Relaxed structures from a DFT study of Se on As's site next to interstitial H in GaAs (F-43m)

They can include metastable forms and reference structures, such as a clean host or a free molecule. Learned potentials proposed many of the starting structures, and made any amorphous part.

A periodic cell (As107Ga108HSe), relaxed in HSE06:
217
Lattice="0 0 -17.0037 17.0042 0 0 0 -17.0043 0" pbc="T T T"
Ga 11.326 -16.997 -16.995
Ga 5.673 -11.331 -17.001
Ga 16.997 -11.326 -16.995
Ga 2.837 -8.505 -17.002
Ga 5.672 -5.672 -17
Ga 11.331 -5.673 -17.001
Ga 8.505 -2.837 -17.002
Ga 16.492 -16.492 -16.491
As 7.086 -15.586 -15.586
As 12.742 -15.589 -15.588
H 15.559 -15.559 -15.556
As 4.258 -12.743 -15.586
As 9.916 -12.749 -15.586
As 15.589 -12.742 -15.588
As 1.421 -9.916 -15.584
As 7.087 -9.915 -15.586
As 12.749 -9.916 -15.586
As 4.254 -7.087 -15.588
As 9.915 -7.087 -15.586
As 15.586 -7.086 -15.586
As 7.087 -4.254 -15.588
As 12.743 -4.258 -15.586
As 1.418 -4.247 -15.599
As 4.247 -1.418 -15.599
As 9.916 -1.421 -15.584
As 1.502 -15.543 -15.544
As 15.543 -1.502 -15.544
Ga 0.013 -14.162 -14.161
Ga 5.668 -14.17 -14.169
Ga 11.333 -14.174 -14.173
Ga 2.832 -11.335 -14.161
Ga 8.501 -11.336 -14.168
Ga 14.174 -11.333 -14.173
Ga 0.001 -8.503 -14.167
Ga 5.67 -8.502 -14.167
Ga 11.336 -8.501 -14.168
Ga 2.84 -5.666 -14.176
Ga 8.502 -5.67 -14.167
Ga 14.17 -5.668 -14.169
Ga 0.011 -2.85 -14.152
Ga 5.666 -2.84 -14.176
Ga 11.335 -2.832 -14.161
Ga 2.85 -0.011 -14.152
Ga 8.502 -0.001 -14.168
Ga 14.162 -0.013 -14.161
As 7.083 -12.752 -12.751
As 12.757 -12.757 -12.757
As 4.253 -9.916 -12.752
As 9.92 -9.92 -12.752
As 1.417 -7.079 -12.756
As 7.085 -7.085 -12.751
As 12.752 -7.083 -12.751
As 9.916 -4.253 -12.752
As 4.25 -4.25 -12.754
As 7.079 -1.417 -12.756
As 4.258 -15.586 -12.743
As 9.915 -15.587 -12.749
As 15.588 -15.588 -12.742
As 1.415 -12.73 -12.73
As 15.586 -9.915 -12.749
As 15.586 -4.258 -12.743
As 1.413 -1.413 -12.745
As 12.73 -1.415 -12.731
Ga 5.672 -17.002 -11.33
Ga 16.996 -16.996 -11.326
Ga 2.832 -14.162 -11.335
Ga 8.501 -14.169 -11.335
Ga 14.174 -14.174 -11.332
Ga 0.003 -11.321 -11.321
Ga 5.667 -11.335 -11.334
Ga 11.341 -11.341 -11.34
Ga 2.834 -8.499 -11.337
Ga 8.504 -8.504 -11.335
Ga 14.169 -8.501 -11.335
Ga 5.668 -5.669 -11.336
Ga 11.335 -5.667 -11.334
Ga 17.002 -5.672 -11.33
Ga 2.833 -2.833 -11.335
Ga 8.499 -2.834 -11.337
Ga 14.161 -2.832 -11.335
Ga 11.321 -0.003 -11.321
As 1.42 -15.584 -9.917
As 7.087 -15.586 -9.915
As 12.748 -15.586 -9.916
As 4.253 -12.753 -9.916
As 9.92 -12.752 -9.92
As 15.586 -12.749 -9.916
As 1.419 -9.908 -9.908
As 7.086 -9.919 -9.919
As 12.752 -9.92 -9.92
As 4.252 -7.085 -9.92
As 9.919 -7.086 -9.919
As 15.586 -7.087 -9.915
As 1.417 -4.252 -9.919
As 7.085 -4.252 -9.92
As 12.752 -4.253 -9.916
As 4.252 -1.417 -9.919
As 9.908 -1.419 -9.908
As 15.584 -1.42 -9.917
Ga 0.001 -14.168 -8.502
Ga 5.671 -14.168 -8.502
Ga 11.335 -14.169 -8.501
Ga 2.834 -11.338 -8.499
Ga 8.504 -11.336 -8.503
Ga 14.169 -11.335 -8.501
Ga 0 -8.496 -8.496
Ga 5.669 -8.503 -8.503
Ga 11.336 -8.504 -8.503
Ga 2.834 -5.67 -8.505
Ga 8.503 -5.669 -8.503
Ga 14.168 -5.671 -8.502
Ga -0.002 -2.836 -8.505
Ga 5.67 -2.834 -8.505
Ga 11.338 -2.834 -8.499
Ga 2.836 0.002 -8.505
Ga 8.496 0 -8.496
Ga 14.168 -0.001 -8.502
As 4.254 -15.588 -7.087
As 9.915 -15.586 -7.087
As 15.585 -15.586 -7.087
As 1.417 -12.756 -7.079
As 7.086 -12.752 -7.085
As 12.751 -12.751 -7.083
As 4.252 -9.92 -7.085
As 9.919 -9.919 -7.085
As 15.586 -9.915 -7.087
As 1.42 -7.082 -7.082
As 7.086 -7.086 -7.086
As 12.752 -7.086 -7.085
As 4.255 -4.255 -7.091
As 9.92 -4.252 -7.085
As 15.588 -4.254 -7.087
As 1.417 -1.417 -7.09
As 7.082 -1.42 -7.082
As 12.756 -1.417 -7.079
Ga 5.671 -17.001 -5.671
Ga 11.331 -17.002 -5.672
Ga 2.84 -14.176 -5.666
Ga 8.502 -14.168 -5.669
Ga 14.169 -14.17 -5.667
Ga 5.669 -11.337 -5.668
Ga 11.335 -11.335 -5.666
Ga 17.002 -11.331 -5.672
Ga 2.835 -8.505 -5.669
Ga 8.503 -8.503 -5.668
Ga 14.168 -8.502 -5.669
Ga 5.67 -5.67 -5.67
Ga 11.337 -5.669 -5.668
Ga 17.001 -5.671 -5.671
Ga 2.838 -2.838 -5.684
Ga 8.505 -2.835 -5.669
Ga 14.176 -2.84 -5.666
Ga 0 0 -5.677
As 7.087 -15.588 -4.254
As 12.743 -15.586 -4.258
As 4.25 -12.754 -4.25
As 9.916 -12.753 -4.252
As 15.585 -12.743 -4.258
As 1.417 -9.919 -4.252
As 7.085 -9.92 -4.252
As 12.752 -9.916 -4.252
As 4.255 -7.091 -4.255
As 9.92 -7.085 -4.252
As 15.588 -7.087 -4.254
As 1.434 -4.261 -4.262
As 7.09 -4.255 -4.255
As 12.753 -4.25 -4.25
As 4.261 -1.434 -4.262
As 9.919 -1.417 -4.252
As 1.418 -15.599 -4.249
As 15.599 -1.418 -4.249
Ga 0.012 -14.152 -2.851
Ga 0.014 -2.858 -2.86
Ga 2.858 -0.014 -2.86
Ga 14.152 -0.012 -2.851
Ga 5.666 -14.177 -2.84
Ga 11.336 -14.162 -2.831
Ga 2.833 -11.336 -2.833
Ga 8.5 -11.338 -2.833
Ga 14.162 -11.336 -2.831
Ga -0.001 -8.505 -2.836
Ga 5.67 -8.505 -2.834
Ga 11.338 -8.5 -2.833
Ga 2.838 -5.684 -2.837
Ga 8.505 -5.67 -2.834
Ga 14.176 -5.666 -2.84
Ga 5.683 -2.838 -2.837
Ga 11.336 -2.833 -2.833
Ga 8.505 0.001 -2.836
As 15.546 -15.547 -1.504
As 4.247 -15.6 -1.419
As 9.917 -15.585 -1.421
As 7.079 -12.757 -1.417
As 1.414 -12.745 -1.414
As 12.732 -12.732 -1.414
As 4.252 -9.919 -1.418
As 9.909 -9.909 -1.419
As 15.585 -9.917 -1.421
As 1.418 -7.09 -1.418
As 7.083 -7.083 -1.419
As 12.757 -7.079 -1.417
As 4.262 -4.262 -1.434
As 9.919 -4.253 -1.418
As 15.6 -4.247 -1.419
Se 1.397 -1.397 -1.398
As 7.09 -1.418 -1.418
As 12.745 -1.414 -1.414
Ga 2.852 -14.152 -0.011
Ga 8.503 -14.169 0
Ga 14.165 -14.165 -0.012
Ga 11.323 -11.323 -0.002
Ga 8.497 -8.498 0.001
Ga 14.168 -8.503 0
Ga 0.001 -5.676 0
Ga 2.859 -2.859 -0.015
Ga 14.152 -2.852 -0.011
Ga 5.676 -0.001 0

A periodic cell (As107Ga108HSe, charge +1, net moment 1 μB), relaxed in HSE06:
217
Lattice="0 0 -17.0037 17.0042 0 0 0 -17.0043 0" pbc="T T T"
Ga 0.004 -17.001 -17
Ga 11.34 -16.992 -16.995
Ga 14.175 -14.166 -16.999
Ga 0.004 -11.34 -17.002
Ga 11.341 -11.341 -17
Ga 8.509 -8.496 -16.984
Ga 14.218 -8.51 -16.956
Ga 0.013 -5.665 -16.995
Ga 5.665 -5.665 -17.002
Ga 11.346 -5.66 -16.967
Ga 2.839 -2.83 -16.999
Ga 8.497 -2.788 -16.957
Ga 14.178 -2.827 -16.996
As 1.419 -15.585 -15.585
As 7.085 -15.587 -15.589
As 12.758 -15.58 -15.582
As 4.251 -12.753 -15.591
As 9.919 -12.752 -15.588
As 15.59 -12.751 -15.585
As 1.417 -9.919 -15.588
As 7.085 -9.92 -15.588
As 12.756 -9.92 -15.584
As 4.253 -7.086 -15.588
As 9.923 -7.082 -15.574
As 15.612 -7.076 -15.562
As 1.424 -4.246 -15.582
As 7.085 -4.249 -15.585
As 12.765 -4.24 -15.57
As 4.254 -1.415 -15.585
As 9.929 -1.392 -15.562
As 15.593 -1.412 -15.582
Ga 8.499 -16.994 -14.159
Ga 14.174 -17.001 -14.166
Ga 0.001 -14.171 -14.169
Ga 5.665 -14.174 -14.175
Ga 11.339 -14.167 -14.168
Ga 2.832 -11.341 -14.175
Ga 8.502 -11.339 -14.17
Ga 14.172 -11.34 -14.166
Ga 0.011 -8.507 -14.159
Ga 5.666 -8.503 -14.17
Ga 11.342 -8.506 -14.163
Ga 2.838 -5.667 -14.168
Ga 8.499 -5.663 -14.163
Ga 14.179 -5.665 -14.157
Ga 0.004 -2.832 -14.166
Ga 5.666 -2.834 -14.168
Ga 11.34 -2.826 -14.158
Ga 2.834 0 -14.169
As 4.25 -15.589 -12.755
As 9.923 -15.588 -12.754
As 15.589 -15.585 -12.751
As 1.415 -12.754 -12.755
As 7.082 -12.759 -12.761
As 12.755 -12.752 -12.751
As 4.245 -9.922 -12.761
As 9.919 -9.922 -12.755
As 15.586 -9.919 -12.753
As 1.416 -7.081 -12.754
As 7.082 -7.085 -12.755
As 12.756 -7.085 -12.751
As 4.252 -4.25 -12.752
As 9.919 -4.248 -12.751
As 1.419 -1.416 -12.751
As 7.085 -1.418 -12.754
As 15.592 -4.246 -12.746
As 12.758 -1.413 -12.746
Ga 8.496 -14.185 -11.351
Ga 5.658 -11.347 -11.35
Ga 2.82 -8.509 -11.35
Ga 2.83 -14.175 -11.34
Ga 14.17 -14.171 -11.335
Ga 11.336 -11.338 -11.338
Ga 17 -11.341 -11.338
Ga 8.493 -8.511 -11.345
Ga 14.171 -8.503 -11.335
Ga 0.002 -5.667 -11.332
Ga 5.667 -5.669 -11.339
Ga 11.339 -5.666 -11.341
Ga 2.834 -2.835 -11.336
Ga 8.501 -2.833 -11.336
Ga 14.175 -2.83 -11.331
Ga 0.001 0 -11.336
Ga 5.664 -0.006 -11.339
Ga 11.339 0.002 -11.333
As 1.415 -15.589 -9.92
As 7.082 -15.595 -9.926
As 12.754 -15.586 -9.918
As 4.245 -12.759 -9.925
As 9.922 -12.78 -9.946
As 15.583 -12.753 -9.919
As 1.409 -9.922 -9.925
As 7.073 -9.931 -9.936
As 12.752 -9.919 -9.918
As 4.224 -7.082 -9.946
As 9.915 -7.089 -9.935
As 15.586 -7.086 -9.917
As 7.085 -4.252 -9.919
As 12.752 -4.252 -9.919
As 1.418 -4.25 -9.918
As 4.25 -1.421 -9.92
As 9.918 -1.418 -9.919
As 15.589 -1.415 -9.916
Ga 8.481 -11.39 -8.554
Ga 5.616 -8.523 -8.554
Ga 14.171 -17.002 -8.504
Ga 5.657 -14.186 -8.513
Ga 11.336 -14.173 -8.503
Ga 16.999 -14.174 -8.505
Ga 2.82 -11.347 -8.512
Ga 14.168 -11.337 -8.502
Ga 0 -8.503 -8.504
Ga 11.315 -8.508 -8.519
Ga 2.831 -5.669 -8.504
Ga 8.496 -5.689 -8.52
Ga 14.173 -5.665 -8.505
Ga 0.002 -2.834 -8.505
Ga 5.668 -2.836 -8.502
Ga 11.34 -2.831 -8.506
Ga 2.831 -0.006 -8.506
Ga 8.501 0 -8.505
As 9.911 -9.987 -7.153
As 7.018 -7.092 -7.152
As 4.244 -15.595 -7.088
As 9.919 -15.589 -7.088
As 15.586 -15.587 -7.085
As 1.409 -12.759 -7.088
As 7.073 -12.771 -7.098
As 12.752 -12.753 -7.084
As 4.234 -9.931 -7.097
As 15.587 -9.92 -7.085
As 1.415 -7.085 -7.088
As 12.751 -7.105 -7.086
As 4.251 -4.252 -7.085
As 9.899 -4.252 -7.088
As 15.589 -4.249 -7.085
As 1.416 -1.418 -7.085
As 7.084 -1.416 -7.087
As 12.755 -1.415 -7.085
Ga 8.284 -8.722 -5.886
Ga 0.011 -16.994 -5.671
Ga 11.342 -16.998 -5.671
Ga 2.82 -14.185 -5.674
Ga 8.493 -14.18 -5.677
Ga 14.171 -14.17 -5.668
Ga 5.616 -11.39 -5.689
Ga 11.316 -11.354 -5.673
Ga 0 -11.339 -5.668
Ga 2.825 -8.511 -5.677
Ga 14.19 -8.496 -5.661
Ga 0.007 -5.663 -5.671
Ga 5.65 -5.689 -5.674
Ga 11.49 -5.513 -5.742
Ga 2.834 -2.833 -5.669
Ga 8.508 -2.813 -5.663
Ga 14.217 -2.788 -5.673
Ga 5.665 0 -5.669
H 9.257 -7.759 -4.913
As 7.082 -15.589 -4.252
As 12.756 -15.586 -4.251
As 9.915 -12.769 -4.255
As 15.586 -12.752 -4.251
As 7.017 -9.987 -4.259
As 1.415 -9.922 -4.251
As 12.752 -9.922 -4.27
As 4.236 -7.089 -4.255
As 7.082 -4.251 -4.272
As 1.419 -4.248 -4.251
As 4.252 -1.417 -4.252
As 1.416 -15.588 -4.247
As 4.224 -12.78 -4.249
As 15.6 -7.082 -4.248
As 12.823 -4.182 -4.222
As 9.922 -1.404 -4.248
As 15.612 -1.392 -4.241
Se 10.271 -6.733 -3.899
Ga 8.497 -11.354 -2.855
Ga 5.651 -8.508 -2.855
Ga 8.499 -16.998 -2.829
Ga 14.179 -16.992 -2.83
Ga 0.002 -14.167 -2.831
Ga 5.667 -14.173 -2.834
Ga 11.339 -14.176 -2.831
Ga 2.832 -11.338 -2.834
Ga 14.174 -11.341 -2.83
Ga 0.007 -8.506 -2.828
Ga 2.829 -5.666 -2.831
Ga 14.207 -5.66 -2.824
Ga 0.012 -2.826 -2.83
Ga 5.664 -2.831 -2.831
Ga 11.345 -2.798 -2.825
Ga 2.838 0.002 -2.832
Ga 11.49 -8.577 -2.68
Ga 8.428 -5.513 -2.681
As 4.252 -15.586 -1.416
As 9.92 -15.586 -1.414
As 15.592 -15.58 -1.412
As 1.419 -12.753 -1.416
As 7.086 -12.753 -1.418
As 12.753 -12.753 -1.418
As 4.252 -9.919 -1.418
As 9.9 -9.922 -1.418
As 15.591 -9.92 -1.414
As 1.419 -7.085 -1.414
As 7.084 -7.105 -1.42
As 4.251 -4.252 -1.418
As 15.604 -4.24 -1.405
As 1.424 -1.413 -1.412
As 7.085 -1.415 -1.415
As 12.765 -1.401 -1.405
As 12.824 -7.059 -1.346
As 9.948 -4.182 -1.347
Ga 5.666 -17.002 0.001
Ga 2.835 -14.171 0
Ga 8.502 -14.171 0.001
Ga 5.668 -11.337 -0.002
Ga 2.835 -8.503 0.001

A periodic cell (As107Ga108HSe, charge +2), relaxed in HSE06:
217
Lattice="0 0 -17.0037 17.0042 0 0 0 -17.0043 0" pbc="T T T"
Ga 11.341 -11.338 -17
Ga 8.511 -8.497 -17.002
Ga 5.673 -5.662 -17
Ga 2.832 -2.831 -17.001
Ga 8.506 -2.833 -17.002
As 1.415 -15.592 -15.595
As 7.088 -15.589 -15.588
As 12.752 -15.588 -15.589
As 4.251 -12.756 -15.601
As 9.919 -12.755 -15.586
As 15.582 -12.754 -15.594
As 1.412 -9.916 -15.595
As 7.089 -9.919 -15.592
As 12.749 -9.916 -15.591
As 4.249 -7.082 -15.591
As 9.922 -7.081 -15.586
As 15.586 -7.082 -15.589
As 1.415 -4.251 -15.59
As 7.088 -4.248 -15.585
As 12.754 -4.25 -15.587
As 4.254 -1.419 -15.589
As 9.92 -1.416 -15.586
As 15.585 -1.419 -15.59
Ga 5.666 -14.169 -14.192
Ga 11.335 -14.174 -14.174
Ga 16.987 -14.187 -14.19
Ga 2.828 -11.344 -14.204
Ga 8.51 -11.329 -14.178
Ga 14.154 -11.343 -14.187
Ga -0.001 -8.498 -14.179
Ga 5.684 -8.488 -14.189
Ga 11.338 -8.498 -14.173
Ga 2.836 -5.662 -14.177
Ga 8.508 -5.662 -14.173
Ga 14.169 -5.667 -14.173
Ga 5.67 -2.834 -14.172
Ga 11.337 -2.835 -14.172
Ga 16.999 -2.839 -14.176
Ga 2.822 -0.017 -14.187
Ga 8.504 -0.002 -14.171
Ga 14.164 -0.007 -14.177
As 4.269 -15.611 -12.777
As 9.919 -15.59 -12.755
As 15.581 -15.592 -12.758
As 7.091 -12.771 -12.758
As 12.748 -12.755 -12.759
As 1.4 -12.743 -12.776
As 4.237 -9.914 -12.784
As 9.921 -9.919 -12.756
As 15.559 -9.907 -12.781
As 1.413 -7.079 -12.759
As 7.087 -7.082 -12.756
As 12.751 -7.082 -12.756
As 15.586 -4.253 -12.756
As 4.251 -4.25 -12.758
As 9.92 -4.249 -12.753
As 1.414 -1.424 -12.758
As 7.088 -1.418 -12.755
As 12.751 -1.419 -12.755
Ga 2.744 -14.279 -11.445
Ga 16.935 -11.351 -11.387
Ga 5.739 -11.249 -11.424
Ga 2.866 -8.472 -11.368
Ga 8.514 -8.491 -11.35
Ga 16.987 -0.02 -11.353
Ga 8.523 -14.169 -11.333
Ga 14.155 -14.182 -11.348
Ga 11.341 -11.334 -11.343
Ga 14.16 -8.498 -11.337
Ga 5.677 -5.656 -11.346
Ga 11.337 -5.666 -11.34
Ga 17.002 -5.663 -11.337
Ga 2.831 -2.841 -11.343
Ga 8.505 -2.834 -11.338
Ga 14.166 -2.839 -11.341
Ga 5.666 -0.023 -11.334
Ga 11.335 -0.005 -11.339
Se 4.251 -12.8 -9.962
As 1.352 -9.872 -10.005
As 1.401 -15.609 -9.91
As 7.092 -15.594 -9.936
As 12.749 -15.593 -9.921
As 9.931 -12.754 -9.919
As 15.567 -12.759 -9.926
As 7.099 -9.916 -9.904
As 12.749 -9.917 -9.923
As 4.251 -7.068 -9.92
As 9.921 -7.083 -9.919
As 15.585 -7.083 -9.924
As 12.751 -4.251 -9.921
As 1.415 -4.249 -9.921
As 7.09 -4.249 -9.92
As 4.252 -1.432 -9.922
As 9.919 -1.417 -9.921
As 15.582 -1.423 -9.921
Ga 2.44 -11.606 -8.776
Ga 11.341 -14.178 -8.499
Ga 16.937 -14.22 -8.518
Ga 8.534 -11.337 -8.502
Ga 14.151 -11.34 -8.506
Ga 11.339 -8.498 -8.503
Ga 16.971 -8.49 -8.475
Ga 5.751 -8.403 -8.535
Ga 2.833 -5.651 -8.499
Ga 14.167 -5.665 -8.501
Ga 8.532 -5.64 -8.506
Ga 5.675 -2.84 -8.5
Ga 11.342 -2.83 -8.502
Ga 16.999 -2.837 -8.503
Ga 2.83 -0.033 -8.51
Ga 8.511 -0.009 -8.493
Ga 14.156 -0.016 -8.508
Ga 5.741 -14.259 -8.415
H 3.665 -10.621 -7.795
As 4.24 -15.619 -7.08
As 9.923 -15.591 -7.085
As 15.561 -15.614 -7.075
As 12.75 -12.756 -7.083
As 7.101 -12.741 -7.081
As 9.927 -9.915 -7.081
As 15.565 -9.921 -7.088
As 1.411 -7.074 -7.092
As 12.752 -7.082 -7.086
As 7.13 -7.041 -7.066
As 4.253 -4.247 -7.082
As 9.934 -4.239 -7.08
As 15.584 -4.249 -7.086
As 1.413 -1.424 -7.083
As 7.09 -1.423 -7.085
As 12.751 -1.42 -7.082
As 1.356 -12.837 -7.042
As 4.478 -9.703 -6.865
Ga 8.517 -14.187 -5.655
Ga 14.162 -14.171 -5.664
Ga 11.34 -11.338 -5.663
Ga 16.973 -11.309 -5.658
Ga 8.527 -8.494 -5.659
Ga 14.159 -8.493 -5.659
Ga 11.344 -5.662 -5.664
Ga 16.993 -5.659 -5.662
Ga 5.675 -5.647 -5.659
Ga 2.834 -2.836 -5.663
Ga 8.512 -2.833 -5.662
Ga 14.17 -2.833 -5.665
Ga 0.001 -0.008 -5.665
Ga 5.686 -0.021 -5.653
Ga 11.34 -0.004 -5.663
Ga 2.869 -14.202 -5.64
Ga 5.752 -11.374 -5.569
Ga 2.78 -8.424 -5.59
As 15.586 -12.757 -4.251
As 15.585 -7.083 -4.25
As 1.416 -4.25 -4.25
As 1.415 -15.591 -4.247
As 7.088 -15.591 -4.247
As 12.753 -15.589 -4.248
As 4.252 -12.756 -4.233
As 9.922 -12.754 -4.249
As 1.411 -9.925 -4.241
As 7.128 -9.9 -4.209
As 12.752 -9.92 -4.249
As 4.266 -7.055 -4.221
As 9.931 -7.077 -4.243
As 7.093 -4.243 -4.243
As 12.757 -4.248 -4.248
As 4.25 -1.421 -4.248
As 9.923 -1.416 -4.247
As 15.588 -1.418 -4.25
Ga 0 -14.17 -2.83
Ga 5.678 -14.182 -2.82
Ga 11.338 -14.175 -2.831
Ga 2.834 -11.333 -2.817
Ga 8.531 -11.342 -2.806
Ga 14.167 -11.336 -2.832
Ga 5.675 -8.494 -2.813
Ga 11.344 -8.499 -2.828
Ga 16.994 -8.496 -2.826
Ga 8.509 -5.664 -2.829
Ga 14.17 -5.664 -2.83
Ga 2.83 -5.647 -2.813
Ga 5.673 -2.831 -2.827
Ga 11.34 -2.834 -2.831
Ga 17.002 -2.835 -2.833
Ga 2.837 -0.006 -2.829
Ga 8.51 -0.004 -2.827
Ga 14.17 -0.003 -2.833
As 4.252 -15.592 -1.416
As 9.921 -15.587 -1.415
As 15.587 -15.588 -1.421
As 1.415 -12.754 -1.416
As 7.09 -12.755 -1.414
As 12.752 -12.754 -1.418
As 4.253 -9.916 -1.413
As 9.933 -9.914 -1.405
As 15.583 -9.919 -1.417
As 1.416 -7.083 -1.417
As 7.092 -7.077 -1.409
As 12.757 -7.082 -1.415
As 4.255 -4.241 -1.407
As 9.923 -4.248 -1.414
As 15.588 -4.25 -1.417
As 1.416 -1.419 -1.418
As 7.088 -1.415 -1.413
As 12.754 -1.416 -1.417
Ga 2.831 -14.178 -0.007
Ga 8.506 -14.173 0.001
Ga 14.167 -14.176 -0.005
Ga 5.675 -11.335 -0.005
Ga 16.999 -11.337 -0.004
Ga 2.833 -8.497 -0.002
Ga 14.17 -8.5 0
Ga 11.339 -5.665 0.001
Ga 17.002 -5.666 -0.002
Ga 14.169 -2.835 -0.001
Ga 5.671 -0.002 0.001
Ga 11.337 -0.003 0
Ga 16.999 -0.006 -0.006
